First-principles data

DFT (r2SCAN) run on orthorhombic SrRuO3 (monostrontium ruthenate) in Pnma finished: ΔHf = -2.05 eV atom⁻¹
DFT (r2SCAN) run on NbNiGe in Pnma, no spin finished: D_calc = 8.78 g/cm³, cohesive energy = 5.50 eV atom⁻¹, DOS at EF = 0.556 per eV per atom
Boltzmann equation in r²SCAN+U run on rhombohedral B2MnO6Zr in R-3, temperature: 300 (remark: without scattering by spins) finished: Tr(κph)/3 at 300 K from the phonon Boltzmann equation at the r2SCAN+U level = 6.72 W m⁻¹ K⁻¹, lowest directional κL at 300 K (r²SCAN+U) = 5.50 W m⁻¹ K⁻¹, ratio of κph along the most conductive direction to that along the least conductive (300 K, Boltzmann equation, r²SCAN+U) = 1.33
hybrid DFT (HSE06) run on orthorhombic AgBa2Bi in Amm2 finished: theoretical band gap = 0.00 eV